Na6HgF8 [Fm-3m]
functional: r2SCAN
minimum mercury–fluorine bond distance d_min: 2.28 Å
minimum sodium–fluorine bond distance d_min: 2.34 Å

FrScO₂ [Pna2₁]
functional: r2SCAN
minimum scandium–oxygen bond distance d_min: 1.98 Å
minimum francium–oxygen bond distance d_min: 3.15 Å

La₆As₃P₂S [C2/m]
functional: r2SCAN+rVV10
minimum lanthanum–phosphorus bond distance d_min: 2.99 Å
minimum lanthanum–arsenic bond distance d_min: 3.04 Å
minimum lanthanum–sulfur bond distance d_min: 3.04 Å

La₂Pd₃PtAl₄ [P4̄m2]
functional: r2SCAN
minimum palladium–aluminum bond distance d_min: 2.52 Å
minimum platinum–aluminum bond distance d_min: 2.52 Å
minimum lanthanum–palladium bond distance d_min: 3.34 Å

MgPd₂CuGa₂ [P3̄m1]
functional: r2SCAN
minimum palladium–gallium bond distance d_min: 2.57 Å
minimum magnesium–copper bond distance d_min: 2.68 Å

C₁₈H₃₄B₂FeN₂ [P1̄]
functional: r2SCAN+rVV10
minimum hydrogen–carbon bond distance d_min: 1.08 Å
minimum hydrogen–boron bond distance d_min: 1.22 Å
NN C–C separation: 1.43 Å
minimum nitrogen–carbon bond distance d_min: 1.48 Å
minimum iron–carbon bond distance d_min: 2.03 Å

Li₄PmTm₃Se₈ [R3̄m]
functional: r2SCAN
minimum lithium–selenium bond distance d_min: 2.78 Å
minimum thulium–selenium bond distance d_min: 2.82 Å
minimum promethium–selenium bond distance d_min: 2.90 Å

Tl₃CoBr₅ [I4/mcm]
functional: r2SCAN+U+rVV10
minimum cobalt–bromine bond distance d_min: 2.41 Å
minimum thallium–bromine bond distance d_min: 3.24 Å

Ac₂PuTe₃ [Immm]
functional: r2SCAN+rVV10
minimum plutonium–tellurium bond distance d_min: 3.19 Å
minimum actinium–tellurium bond distance d_min: 3.29 Å

KTiBr₃ [P1]
functional: r2SCAN+U+rVV10
minimum titanium–bromine bond distance d_min: 2.68 Å
minimum potassium–bromine bond distance d_min: 3.30 Å

K2V2O5 [C2/m]
functional: r2SCAN+U
minimum vanadium–oxygen bond distance d_min: 1.66 Å
minimum potassium–oxygen bond distance d_min: 2.72 Å

C11H12ClNO3 [P-1]
functional: r2SCAN+rVV10
minimum carbon–hydrogen bond distance d_min: 1.08 Å
minimum oxygen–nitrogen bond distance d_min: 1.23 Å
NN C–C separation: 1.38 Å
minimum carbon–oxygen bond distance d_min: 1.42 Å
minimum carbon–chlorine bond distance d_min: 1.82 Å

Li₂MnInS₄ [P2/m]
functional: r2SCAN
minimum manganese–sulfur bond distance d_min: 2.46 Å
minimum indium–sulfur bond distance d_min: 2.60 Å
minimum lithium–sulfur bond distance d_min: 2.60 Å

CsCuCo₂Cl₈ [R3̄]
functional: r2SCAN+U+rVV10
minimum cobalt–chlorine bond distance d_min: 2.21 Å
minimum copper–chlorine bond distance d_min: 2.36 Å
minimum cesium–chlorine bond distance d_min: 3.57 Å

V₂Mn₂Ga [Pm]
functional: r2SCAN
minimum vanadium–manganese bond distance d_min: 2.48 Å
minimum manganese–gallium bond distance d_min: 2.57 Å

CeHICl [P3̄m1]
functional: r2SCAN+rVV10
minimum cerium–hydrogen bond distance d_min: 2.35 Å
minimum cerium–chlorine bond distance d_min: 2.90 Å
minimum hydrogen–iodine bond distance d_min: 3.19 Å

Hf₄In₂CN [P3̄m1]
functional: r2SCAN
minimum hafnium–nitrogen bond distance d_min: 2.25 Å
minimum hafnium–carbon bond distance d_min: 2.26 Å
minimum hafnium–indium bond distance d_min: 3.09 Å

C₁₀H₁₃ClN₂O₄ [P2₁]
functional: r2SCAN+rVV10
minimum hydrogen–nitrogen bond distance d_min: 1.03 Å
minimum carbon–hydrogen bond distance d_min: 1.08 Å
minimum carbon–oxygen bond distance d_min: 1.21 Å
minimum oxygen–nitrogen bond distance d_min: 1.23 Å
NN C–C separation: 1.38 Å
minimum hydrogen–chlorine bond distance d_min: 2.18 Å

KBaPaO₄ [I4mm]
functional: r2SCAN
minimum protactinium–oxygen bond distance d_min: 2.08 Å
minimum barium–oxygen bond distance d_min: 2.54 Å
minimum potassium–oxygen bond distance d_min: 2.63 Å

Ti2VRu [P4/mmm]
functional: r2SCAN
minimum titanium–ruthenium bond distance d_min: 2.67 Å
minimum titanium–vanadium bond distance d_min: 2.74 Å

TlMn₄O₈ [C2/m]
functional: r2SCAN+U
minimum manganese–oxygen bond distance d_min: 1.90 Å
minimum thallium–oxygen bond distance d_min: 2.89 Å

Am₂Br₅ [P2₁/m]
functional: r2SCAN+rVV10
minimum americium–bromine bond distance d_min: 2.92 Å

NiPd₄Au [Pmmm]
functional: r2SCAN
NN Pd–Pd separation: 2.60 Å
minimum nickel–palladium bond distance d_min: 2.66 Å
NN Au–Au separation: 2.77 Å

CrNiRhPt [Pmmm]
functional: r2SCAN
minimum chromium–rhodium bond distance d_min: 2.62 Å
minimum nickel–platinum bond distance d_min: 2.62 Å